## Li<sub>3</sub>PbBi<sub>3</sub>Te<sub>7</sub> in R3, temperature: 600, bands: hse06, carriers: electrons, doping: 19
AMSET without the carriers' screening of phonons (r2SCAN's bands fitted to HSE06's, with spin-orbit coupling) results
polar optical phonon (POP) fraction of intrinsic electron scattering at 600 K: 90 %
Fröhlich scattering rate for electrons in the pristine material at 600 K: 110.2 per ps
Seebeck coefficient calculated with AMSET at 600 K and an electron concentration of 10¹⁹ cm⁻³: -341 μV K⁻¹

## KNaEuNbO<sub>5</sub> in P4/nmm
DFT-HSE06 results
calculated minimum vertical gap between the valence and conduction bands: 3.50 eV

## Ra<sub>2</sub>HgSn in Amm2
Boltzmann equation in r2SCAN results
off-diagonal share of the lattice thermal conductivity at 300 K from r2SCAN Boltzmann transport: 5.65 %
mean relative phonon linewidth at 300 K (BTE, r2SCAN): 3.67 %

## GeTeO<sub>5</sub> in C2/c
DFT-r2SCAN results
magnetic moment per atom: 0.00 μB per atom

## LaBi<sub>3</sub>Ge<sub>3</sub>Se<sub>3</sub>S<sub>9</sub> in Cc
DFT-r2SCAN results
formation energy from the elements: -0.66 eV/atom

## Sr2Cu7O9 in P42/mmc
DFT-HSE06 results
calculated minimum vertical gap between the valence and conduction bands: 2.13 eV
calculated density: 6.15 g/cm3
decomposition energy (negative if stable): 76 meV per atom

## Ag<sub>2</sub>BeSiO<sub>4</sub> in C222<sub>1</sub>
DFT-r2SCAN results
formation energy from the elements: -1.92 eV/atom

## AgIn<sub>5</sub>S<sub>8</sub> in F-43m
r2SCAN+rVV10 results
magnetic moment per atom: 0.00 μB per atom

## AcAs in Fm-3m, temperature: 300, bands: hse06, carriers: holes, doping: 19
AMSET without the carriers' screening of phonons (r2SCAN's bands fitted to HSE06's, with spin-orbit coupling) results
Seebeck coefficient calculated with AMSET at 300 K and a hole concentration of 10¹⁹ cm⁻³: 221 μV K⁻¹
AMSET-calculated p-type power factor maximized over carrier concentration at 300 K: 13.4 μW/(cm K²)
(S²σ)_max for hole doping along the highest-PF axis (AMSET, T = 300 K): 13.4 μW/(cm K²)
AMSET p-type PF_best/PF_worst at 300 K and the optimal doping for the best axis: 1.0
ZT_max (p-type, T = 300 K, κ<sub>ph</sub> assumed): 0.22

## PtVO<sub>4</sub> in P-42<sub>1</sub>m
r2SCAN+U results
calculated density: 8.29 g/cm3
decomposition energy (negative if stable): -7 meV per atom

## Li<sub>8</sub>CuAg<sub>2</sub>AuSb<sub>4</sub> in I-42m
DFT-r2SCAN results
formation energy from the elements: -0.52 eV/atom

## CoBeP in Pnma
DFT-r2SCAN results
shear modulus μ: 78 GPa
Young's modulus (Y): 202 GPa

## Pt<sub>3</sub>Sn<sub>2</sub>Bi in Cmcm
DFT-r2SCAN results
magnetic moment per atom: 0.00 μB per atom

## CdSiP<sub>2</sub> chalcopyrite
an optimally tuned hybrid (PBE-based) results
tuned amount of Fock exchange in the short range: 22.6 %
second central moment of the Wannier function used in the tuning procedure: 3.12 Å²

## MgFeAlO<sub>4</sub> in Imma, temperature: 300
Boltzmann equation in r2SCAN+U results
remark: without scattering by spins
average lattice thermal conductivity at 300 K from the Boltzmann transport equation with r2SCAN+U: 31.91 W/m-K
lowest directional κ<sub>L</sub> at 300 K (r²SCAN+U): 31.2 W/m-K
ratio of κ<sub>ph</sub> along the most conductive direction to that along the least conductive (300 K, Boltzmann equation, r²SCAN+U): 1.06

## Be<sub>2</sub>GeSiP<sub>4</sub> in Pc, temperature: 300
DFT-r2SCAN results
c-axis lattice thermal conductivity at 300 K from the Boltzmann transport equation with r2SCAN: 65.27 W/m-K